{"formula": "clean Mo(110)", "case": "surface Mo atom (bonded to 10 Mo, and to O, C and Cu of the adsorbate; level with the adsorbate-free surface's top heavy atom) beside the adsorbed product of the step Cu(acac)2 → Cu(acac)* + acac*, areal coverage of 0.89 per square nanometer", "xc": "r2SCAN ΔSCF on r2SCAN+rVV10 geometries", "remark": "its lab check passed, but had no case like this; the product may have lower forms", "Mo 3d5/2 XPS peak position on a Fermi-referenced binding-energy scale calibrated with one measured line [eV]": 227.95, "EB(Mo 3d5/2) − EB(substrate Mo 3d5/2) [eV]": 0.06, "initial-state part of BE(Mo 3d5/2) − BE(substrate Mo 3d5/2) [eV]": 0.14, "Mo 3d5/2 final-state shift vs. the substrate line [eV]": -0.08}